Computed values

Compound  Space group  Case  experiment  Theory  Remark  Valence band maximum below the vacuum level [eV]
LaO4Ta(0 1 0) surface  C2/c  thickness t = 11.4 Å  -  r2SCAN  -  7.13
GeSeSnTe  -  isolated sheet  -  r2SCAN+rVV10  doubtful  4.71
GeN4Si2(0 1 0) surface  P2_1/m  thickness t = 7.4 Å  -  PBEsol  -  5.87
INa(1 1 0) surface  Fm-3m  thickness t = 4.5 Å  INa (Fm-3m): ionisation energy = 7.3 eV (photoemission threshold)  PBE  -  5.80
As2Ga3P(1 0 0) surface  Imm2  thickness t = 5.9 Å  -  PBEsol  -  5.13
MoTe4W  Pmma  isolated sheet, 1L  -  rev-vdW-DF2  -  5.00
BaCaGa4P4(11-20) surface  P-3m1  thickness t = 3.9 Å  -  revPBE  -  2.92
Bi2S3Sb2SeTe2  -  isolated sheet  -  HSE06@PBE  doubtful  6.07
ScAlN2  R-3m  (11-20) surface, 7.6 Å film  -  SCAN  -  3.83
O4SiSn(1 0 0) surface  P-42_1m  thickness t = 8.9 Å  -  LDA  -  7.92
Sr2OS  R-3m  (11-20) surface, 7.9 Å film  -  HSE06@PBE  -  4.96
GaO3Sc  P3m1  isolated sheet, 1L  -  HSE06  doubtful  6.76
SnPS3  R-3  sheet, 2 layers  -  LDA  -  5.73
ilmenite NaO3Sb(11-20) surface  -  thickness t = 8.0 Å  -  LDA  -  7.01
Al2As2GaP(1 0 0) surface  I-4m2  thickness t = 8.0 Å  -  RPBE  -  5.22
α-SnO  P4/nmm  sheet, 2 layers  SnO (P4/nmm): ionisation energy = 4.65 eV (film, p-type, measured in air, photoelectron spectroscopy in air)  PBE+D3(BJ)  -  4.54